DFT results

PBE gives a silicon-for-gallium substitution in Ga2MoO6 (space group P4_2/mnm, tetragonal) (substitution level 1/8) a substitution energy of -2.31 eV.

LDA gives a bismuth-for-molybdenum substitution (site 2 of 2) in WMo2S6 (space group Cm, monoclinic) (substitution level 1/6) (remark: doubtful: it includes the strain energy of another functional's geometry) a substitution energy of 6.39 eV.

PBEsol gives a hafnium-for-zirconium substitution in a sheet of TiZrNTe2 (substitution level 1/7) a substitution energy of 0.20 eV.

PBE predicts that a manganese-for-tungsten substitution in WMoN2 (space group P6_3/mmc, hexagonal) (substitution level 1/8) has a substitution energy of -0.45 eV.

PBE gives an indium-for-silicon substitution in LiSi2N3 (space group Cmc2_1, orthorhombic) (substitution level 1/12) a substitution energy of 5.85 eV.

LAK predicts that Cl substituting for O (site 2 of 3) in ScInAl2O6 (space group P-3m1) (1 in 24) (remark: doubtful: it includes the strain energy of another functional's geometry) has a substitution energy of 6.26 eV.

PBE predicts that a tin-for-phosphorus substitution (next to 3 Al and 1 In) in InAl3P2As2 (space group Pm, monoclinic) (+2.4% biaxial strain in the (001) plane ({0001} of the parent hexagonal lattice), 1 in 8 substituted) has a substitution energy of 2.01 eV.

r²SCAN gives a sulfur-for-nitrogen substitution (next to 1 Ge and 3 Si) in GeSi2N4 (space group Imma, orthorhombic) (substitution level 1/16) (remark: doubtful) a substitution energy of 4.29 eV.

r2SCAN+rVV10 predicts that a lanthanum-for-hafnium substitution in t-HfO2 (+0.75% (001) epitaxial strain, dopant fraction 1/8) (remark: doubtful: it includes the strain energy of another functional's geometry) has a substitution energy of 3.11 eV.

PBE predicts that a mercury-for-silicon substitution in SiAl7 (space group P4/mmm, tetragonal) (substitution level 1/8) (remark: doubtful: it includes the strain energy of another functional's geometry) has a substitution energy of 0.34 eV.

PBE+D3(BJ) gives a silicon-for-gallium substitution (next to 1 In and 3 Se) in In2Ga2Se3Te (space group P3m1, trigonal) (substitution level 1/8) (remark: doubtful) a substitution energy of 1.53 eV.

PBEsol gives a silicon-for-boron substitution in calcite-type AlBO3 (space group R-3c, rhombohedral) (substitution level 1/8) a substitution energy of 3.42 eV.

PBE gives Pb substituting for In (site 6 of 6) in In6P5Sb (space group Pm) (1 in 12) a substitution energy of 1.21 eV.

PET-OMat-S (machine-learned potential) predicts that a silicon-for-aluminum substitution in GaAlNP (space group R3m, rhombohedral) (substitution level 1/7) has a substitution energy of 1.87 eV.

PET-MAD-S 1.6+D3(BJ) (machine-learned potential) gives a bismuth-for-tellurium substitution in Ga2TeSe (space group R3m, rhombohedral) (at a (0001) biaxial strain of -1% (ordered structure's axes), site fraction 1/7) a substitution energy of 1.35 eV.

LDA predicts that Ge substituting for Al in TlAlF4 (space group I4/mcm) (1 in 4) (remark: doubtful: it includes the strain energy of another functional's geometry) has a substitution energy of 6.80 eV.

LDA predicts that a bromine-for-sulfur substitution (site 3 of 4) in NbW3S8 (space group Pmm2, orthorhombic) (substitution level 1/16) (remark: doubtful: it includes the strain energy of another functional's geometry) has a substitution energy of -0.19 eV.

PBEsol predicts that a tin-for-gallium substitution in Li3Ga2 (space group R-3m, rhombohedral) (substitution level 1/14) has a substitution energy of -0.15 eV.

PET-OMAD-S (machine-learned potential) gives a titanium-for-scandium substitution (site 3 of 3) in Sc6InAlC2 (space group P4/mmm, tetragonal) (substitution level 1/18) a substitution energy of 0.18 eV.

SCAN gives a lead-for-lithium substitution in LiAgF2 (space group I-42d, tetragonal) (substitution level 1/8) (remark: doubtful: it includes the strain energy of another functional's geometry) a substitution energy of 3.18 eV.

r²SCAN gives an antimony-for-selenium substitution (site 1 of 2) in Cd3Hg3Se2Te4 (space group P1, triclinic) (substitution level 1/4) a substitution energy of 1.75 eV.

WC predicts that In substituting for Si (site 1 of 2) in 6R-CaSi2 (space group R-3m) (1 in 16) (remark: doubtful: it includes the strain energy of another functional's geometry) has a substitution energy of 0.76 eV.

LAK gives Zr substituting for Hf in HfSiS (space group P4/nmm) (under -1% of biaxial strain in the (001) plane, 1 in 8) (remark: doubtful: it includes the strain energy of another functional's geometry) a substitution energy of -0.26 eV.

WC gives Fe substituting for W (site 1 of 2) in Zr2W2C3 (space group R3m) (1 in 8) (remark: doubtful: it includes the strain energy of another functional's geometry) a substitution energy of 1.10 eV.